DFT results

1. amorphous InGaZnO4 of low density (5.24 g/cm³), In atom (neighbours O at 2.06, 2.07, 2.09 and 2.36 Å; H at 1.78 Å; nearest metal Zn at 2.97 Å; 1.78 Å from the defect) at an O vacancy holding two H (charge 0; as two H on metals; the missing O was bonded to 2 In and 2 Zn; nearest metals In at 1.9 Å, In at 2.2 Å, Zn at 2.3 Å, Zn at 2.3 Å and Ga at 3.4 Å): HSE06 on r²SCAN geometries (remark: such values missed their lab check, which had only other elements; a learned potential made the glass) ¹¹⁵In NMR quadrupolar coupling parameter C_Q -255 MHz, EFG asymmetry parameter η 0.31